Computed values

Compound, System, Functional, Remark, Result
the second transition state in the aqueous oxidation of the Si-Si bond of Si(OH)3-SiH3 (a cluster model of silicon) by H2O2, "3 further explicit waters, etchant at 1 mol/L, multistep oxidation; at this point: H transfer", ωB97M-V/SMD//B3LYP-D4, -, Si-Si WBO (bond to leaving group) 0.85; central Si atomic charge (IAO) 1.51 e; IAO partial charge of the leaving silicon atom 0.28 e
intermediate in the aqueous oxidation of the Si-Si bond of Si(SiH3)2(OH)-SiH3 (a cluster model of silicon) by peracetic acid, "3 further explicit waters, etchant at 1 mol/L, multistep oxidation; at this point: adduct", ωB97M-V/SMD//B3LYP-D4, -, Si-Si WBO (bond to leaving group) 0.88; central Si atomic charge (IAO) 0.71 e; IAO partial charge of the leaving silicon atom 0.31 e
"second transition state in the aqueous oxidation of the Si-Si bond of SiHF-Si on an edge of a ten-atom cage cut from silicon and capped with H, as on a (100) face (a cluster model of silicon) by peracetic acid", "3 further explicit waters, etchant at 1 mol/L, multistep oxidation; at this point: Si-O forms, Si-Si breaks, O-O breaks and 2 H transfers", ωB97M-V/SMD//B3LYP-D4, a structure keeps a stray imaginary mode, Si-Si WBO (bond to leaving group) 0.72; central Si atomic charge (IAO) 0.90 e; IAO partial charge of the leaving silicon atom 0.03 e
second transition state in the aqueous cleavage of the Si-Si bond of Si(SiH3)(PH2)(OH)-SiH3 (a cluster model of silicon with phosphorus) by F⁻, "3 further explicit waters, etchant at 1 mol/L, associative path; at this point: Si-Si breaks", ωB97M-V/SMD//B3LYP-D4, -, Si-Si WBO (bond to leaving group) 0.10; central Si atomic charge (IAO) 1.21 e; IAO partial charge of the leaving silicon atom -0.28 e
first intermediate in the aqueous cleavage of the Si-Si bond of Si(SiH3)2(OH)-SiH3 (a cluster model of silicon) by F⁻, "6 further explicit waters, etchant at 1 mol/L, associative path; at this point: adduct", ωB97M-V/SMD//B3LYP-D4, -, Si-Si WBO (bond to leaving group) 0.80; central Si atomic charge (IAO) 0.74 e; IAO partial charge of the leaving silicon atom 0.15 e; WBI of the newly formed Si–F bond 0.33
first transition state in the aqueous cleavage of the Si-Si bond of Si(SiH3)F2-SiH3 (a cluster model of silicon) by water, "3 further explicit waters, in pure water, associative path; at this point: Si-O forms and 2 H transfers", ωB97M-V/SMD//B3LYP-D4, -, Si-Si WBO (bond to leaving group) 0.91; central Si atomic charge (IAO) 1.20 e; IAO partial charge of the leaving silicon atom 0.29 e; Wiberg bond index of the forming Si–O bond 0.49
second transition state in the aqueous cleavage of the Si-Si bond of Si(SiH3)(OH)2-SiH3 (a cluster model of silicon) by F⁻ with NH4⁺, "3 further explicit waters, etchant at 1 mol/L, its parts already together, associative path; at this point: Si-Si breaks", ωB97M-V/SMD//B3LYP-D4, -, Si-Si WBO (bond to leaving group) 0.21; central Si atomic charge (IAO) 1.49 e; IAO partial charge of the leaving silicon atom -0.24 e
first transition state in the aqueous oxidation of the Si-Si bond of Si(SiH3)2(OH)-SiH3 (a cluster model of silicon) by HO2⁻, "2 further explicit waters, etchant at 1 mol/L, multistep oxidation; at this point: Si-O forms", ωB97M-V/SMD//B3LYP-D4, -, Si-Si WBO (bond to leaving group) 0.93; central Si atomic charge (IAO) 0.61 e; IAO partial charge of the leaving silicon atom 0.33 e; Wiberg bond index of the forming Si–O bond 0.18
the second transition state in the aqueous cleavage of the Si-Si bond of Si(SiH3)(SnH3)(OH)-SiH3 (a cluster model of SiGeSn) by F⁻, "3 further explicit waters, etchant at 1 mol/L, associative path; at this point: Si-Si breaks", ωB97M-V/SMD//B3LYP-D4, -, Si-Si WBO (bond to leaving group) 0.09; central Si atomic charge (IAO) 1.02 e; IAO partial charge of the leaving silicon atom -0.28 e
first transition state in the aqueous cleavage of the Si-Si bond of Si(OH)3-SiH3 (a cluster model of silicon) by F⁻, "no further explicit waters, etchant at 1 mol/L, associative path; at this point: Si-F forms", ωB97M-V/SMD//B3LYP-D4, -, Si-Si WBO (bond to leaving group) 0.88; central Si atomic charge (IAO) 1.56 e; IAO partial charge of the leaving silicon atom 0.28 e; Wiberg bond index of the forming Si–F bond 0.11
the second transition state in the aqueous oxidation of the Si-Si bond of SiH(OH)-SiH2 in the ring SiH(OH)(SiH2)3 (a cluster model of amorphous silicon) by peracetic acid, "3 further explicit waters, etchant at 1 mol/L, multistep oxidation; at this point: Si-O forms, Si-Si breaks and O-O breaks", ωB97M-V/SMD//B3LYP-D4, -, Si-Si WBO (bond to leaving group) 0.81; central Si atomic charge (IAO) 0.84 e; IAO partial charge of the leaving silicon atom 0.15 e
first transition state in the aqueous cleavage of the Si-Si bond of SiH(SiH3)2-SiH3 (a cluster model of silicon) by OH⁻ with N(CH3)4⁺, "3 further explicit waters, etchant at 1 mol/L, its parts already together, associative path; at this point: Si-O forms", ωB97M-V/SMD//B3LYP-D4, -, Si-Si WBO (bond to leaving group) 0.89; central Si atomic charge (IAO) 0.17 e; IAO partial charge of the leaving silicon atom 0.26 e; Wiberg bond index of the forming Si–O bond 0.16